compound & system & functional & remark & average length of the stretching bonds [Å] \\
\hline
H–Si(100)(2×1) with one Si–H bond per dimer atom & band of the C-C stretch of CH bonded to two C and Ru (mixed with the bend of CH bonded to two C and Ru; the 3rd highest in wavenumber of 3 such; 2 modes per cell) at the reacting site after the step Si-H* + Ru(EtCp)(dmpd) → Si-Ru(EtCp)* + Hdmpd (dmpd = 2,4-dimethylpentadienyl), cell area 1.2 nm² & GGA-PBEsol & the product may have lower forms & 1.442 \\